Calculated properties

SnCdCu2Te4 (I-42m) / HSE06 / theoretical electronic gap between occupied and empty levels: 0.686 eV
TiPdIn, (10-10) film, about 8 Å thick, with Zn for the outermost In / HSE06 / WF: 4.73 eV
Ga2Ag2TeSe3 (P1) / LDA / theoretical bandgap: 0.00 eV
Zr3Sc2CaN6 (P-1), neutral H interstitial (H_i), pure-element reservoirs, 36-atom supercell / PBEsol (remark: doubtful: it relaxed to a cell whose proportions differ from the given one's by over 8%) / defect formation energy: 1.09 eV